Formula; Symmetry; measured; Method; Theoretical energy gap [eV]
AgCa2AlTe4; I-42m, #121; -; DSH; 3.01
BaTiIrGa; F-43m; -; hybrid DFT (HSE06); 0.41
rock-salt ZrN; Fm-3m; band gap = 0 eV (NaCl type, a metal, no gap); WC; 0.00
CaPtAs2; Cmcm, #63; -; DFT (r2SCAN); 0.00